Task: estimate the optB88-vdW//r2SCAN+rVV10 result for tetrakis(ethylmethylamido)hafnium adsorbed on a full inhibitor layer of ethanol (bound by EtOH + OH* → C2H5O* + H2O; 5.9 per nm²) on amorphous HfO2 with 6.7 OH per 100 Å² of surface (in-plane cell area 1.19 nm²) (remark: not checked against measurements; crowded by its periodic images; one patch of a glass that a learned potential made).
Answer: adsorption energy of the intact molecule, negative when bound -1.29 eV

Task: estimate the r2SCAN+rVV10 result for MoF6 adsorbed on a full inhibitor layer of ethanol (bound by EtOH → C2H5O* + ½ H2; 5.9 per nm²), less one molecule per cell, on pristine Mo(110) (in-plane cell area 1.54 nm²) (remark: not checked against measurements; the inhibitors move aside, over an unknown barrier; the reference layer relaxed to a lower form).
Answer: adsorption energy of the intact molecule, negative when bound -4.14 eV

Task: estimate the rev-vdW-DF2//r2SCAN+rVV10 result for (1,3-cyclohexadiene)(p-cymene)ruthenium adsorbed on a full inhibitor layer of butanethiol (bound by BuSH → C4H9S* + ½ H2; 5.6 per nm²), less one molecule per cell, on bare TiN(100) surface (in-plane cell area 1.78 nm²) (remark: not checked against measurements; the reference layer relaxed to a lower form).
Answer: adsorption energy of the intact molecule, negative when bound -0.61 eV

Task: estimate the optB88-vdW//r2SCAN+rVV10 result for trichloro(cyclopentadienyl)hafnium adsorbed on a full inhibitor layer of aniline (bound by aniline → C6H6N* + ½ H2; 2.7 per nm²) on pristine W(110) (in-plane cell area 1.48 nm²) (remark: not checked against measurements).
Answer: adsorption energy of the intact molecule, negative when bound -0.86 eV